Calculated properties

- Ga0.9375In0.0625As/AlSb0.375P0.625 heterojunction, (001) orientation, at the in-plane lattice constant of Ga0.9375In0.0625As: HSE06 with spin–orbit coupling electron barrier from Ga0.9375In0.0625As into AlSb0.375P0.625 0.0983 eV, hole barrier from Ga0.9375In0.0625As into AlSb0.375P0.625 0.0984 eV, calculated band gap E<sub>g</sub> of Ga0.9375In0.0625As 1.17 eV, calculated band gap E<sub>g</sub> of AlSb0.375P0.625 1.37 eV
- KSb<sub>0.25</sub>Nb<sub>0.75</sub>O<sub>3</sub>/bismuth scandate heterojunction, (001) orientation, at the in-plane lattice constant of BaTiO<sub>3</sub>: a dielectric-dependent hybrid with spin–orbit coupling (remark: this method failed a lab check: barrier for electrons) electron barrier from KSb0.25Nb0.75O3 into BiScO3 0.951 eV
- AlSb<sub>0.625</sub>P<sub>0.375</sub>/GaSb<sub>0.75</sub>P<sub>0.25</sub> heterojunction, (001) orientation, at the in-plane lattice constant of InP: HSE06 with spin–orbit coupling electron barrier from AlSb0.625P0.375 into GaSb0.75P0.25 0.0383 eV, hole barrier from AlSb0.625P0.375 into GaSb0.75P0.25 -0.564 eV, calculated band gap E<sub>g</sub> of AlSb0.625P0.375 1.38 eV, calculated band gap E<sub>g</sub> of GaSb0.75P0.25 0.858 eV
- Cd<sub>0.9375</sub>Zn<sub>0.0625</sub>Se/Mg<sub>0.6875</sub>Cd<sub>0.3125</sub>Se heterojunction, (001) orientation, at the in-plane lattice constant of InP: HSE06 with spin–orbit coupling electron barrier from Cd0.9375Zn0.0625Se into Mg0.6875Cd0.3125Se 0.785 eV, hole barrier from Cd0.9375Zn0.0625Se into Mg0.6875Cd0.3125Se 0.553 eV, calculated band gap E<sub>g</sub> of Cd0.9375Zn0.0625Se 1.36 eV, calculated band gap E<sub>g</sub> of Mg0.6875Cd0.3125Se 2.69 eV